{"formula": "Li2FeO4", "sg": "I-42d", "xc": "r2SCAN+U", "magnetization M [μB per atom]": 0.00}
{"formula": "CmVO4", "sg": "I41/amd", "xc": "r²SCAN", "theoretical bandgap [eV]": 2.69}
{"formula": "ZrBr2", "sg": "R3m", "xc": "r2SCAN+rVV10", "magnetization M [μB per atom]": 0.00}
{"formula": "Nb3Ru5B2", "sg": "P4/mbm", "xc": "GGA-PBE", "magnetization M [μB per atom]": 0.00}